Calculated properties

When HgI (space group I4/mmm, tetragonal) is calculated with rVV10, the lowest optical phonon frequency at Γ (imaginary shown as negative) is 15.22 cm-1.